Simulation summary

Crystal & Space group & System & Theory & Ionization potential [eV] \\
\hline
ordered In₀.₅Al₀.₅As₀.₂₅Sb₀.₇₅(11-20) slab & #156 & t_film = 4.4 Å & DFT-PBEsol & 5.30 \\